According to r2SCAN+rVV10, WMo2Te6 in C2/m (+2.4% biaxial strain in the (001) plane) has a largest Mo–ligand distance in the first coordination shell of 3.114 Å and a lattice strain Δd/d$_0$ of the (001) planes of -1.217 %.
At the r2SCAN level, the Mo-Ru-Ni compound MoRu$_3$Ni$_2$ in Amm2 (-2% [100] uniaxial strain) shows a largest Mo–ligand distance in the first coordination shell of 2.764 Å and a mean transverse strain ε$_{trans}$ of 0.594 %.
At the r2SCAN level, W3MoGe2Si6 in Pm (+1% uniaxial strain along [010]) shows a largest Mo–ligand distance in the first coordination shell of 2.675 Å and a mean transverse strain ε$_{trans}$ of -0.125 %.
According to r2SCAN, the Mo-W-Co-Ni compound MoWCo$_4$Ni$_2$ in Cmmm (under biaxial strain of -1.2% in the (010) plane) has a largest Mo–ligand distance in the first coordination shell of 2.521 Å and a lattice strain Δd/d$_0$ of the (010) planes of 1.318 %.
According to r2SCAN+rVV10, HfMoSn2Se8 in C2/m (-1.5% biaxial strain in the (010) plane) has a largest Mo–ligand distance in the first coordination shell of 2.599 Å and a lattice strain Δd/d$_0$ of the (010) planes of 0.752 %.
According to r2SCAN, MoNi3 in Pmmn (+0.8% biaxial strain in the (001) plane) has a largest Mo–ligand distance in the first coordination shell of 2.584 Å and a lattice strain Δd/d$_0$ of the (001) planes of -0.653 %.
At the r2SCAN level, MnP-type molybdenum monoarsenide (under biaxial strain of +1% in the (001) plane) shows a largest Mo–ligand distance in the first coordination shell of 2.685 Å and a lattice strain Δd/d$_0$ of the (001) planes of -0.871 %.
At the r2SCAN level, Ta2MoO8 in Cmm2 (at 15 GPa) shows a largest Mo–ligand distance in the first coordination shell of 1.870 Å and a ΔV/V$_0$ of -6.034 %.
According to r2SCAN, the Mo-Pt compound MoPt$_2$ in Immm (under biaxial strain of -1% in the (010) plane) has a largest Mo–ligand distance in the first coordination shell of 2.770 Å and a lattice strain Δd/d$_0$ of the (010) planes of 1.004 %.
At the r2SCAN level, the W-Mo-Co compound W$_2$MoCo$_3$ in Pmm2 (at p = 6 GPa) shows a largest Mo–ligand distance in the first coordination shell of 2.908 Å and a ΔV/V$_0$ of -1.995 %.
At the r2SCAN level, W3MoO12 in Pmm2 (+1% biaxial strain in the (010) plane) shows a largest Mo–ligand distance in the first coordination shell of 1.898 Å and a lattice strain Δd/d$_0$ of the (010) planes of -0.783 %.
According to r2SCAN, calcium magnesium molybdenum oxide (Ca$_3$MgMo$_4$O$_{16}$) in C2 ([001]–[010] shear strain: +3%) (remark: doubtful: a label or description may not fit the structure that was computed) has a largest Mo–ligand distance in the first coordination shell of 2.247 Å.
At the r2SCAN level, the Mo-Ir-Pt-Ag compound Mo$_4$Ir$_2$PtAg in Pmm2 (under biaxial strain of +0.75% in the (001) plane) shows a largest Mo–ligand distance in the first coordination shell of 2.871 Å and a lattice strain Δd/d$_0$ of the (001) planes of -0.521 %.
At the r2SCAN level, tantalum titanium molybdenum silicide (Ta$_2$TiMoSi$_4$) in Pmm2 (-0.5% [010] uniaxial strain) shows a largest Mo–ligand distance in the first coordination shell of 2.577 Å and a mean transverse strain ε$_{trans}$ of 0.235 %.
According to r2SCAN, the Ti-Mo-Al compound TiMo$_4$Al in C2/m (+1.5% [001] uniaxial strain) has a largest Mo–ligand distance in the first coordination shell of 3.252 Å and a mean transverse strain ε$_{trans}$ of -0.433 %.
According to r2SCAN, the Mo-Pd-Ag compound MoPd$_4$Ag in Pmmm (under biaxial strain of +2.4% in the (010) plane) has a largest Mo–ligand distance in the first coordination shell of 2.831 Å and a lattice strain Δd/d$_0$ of the (010) planes of -2.857 %.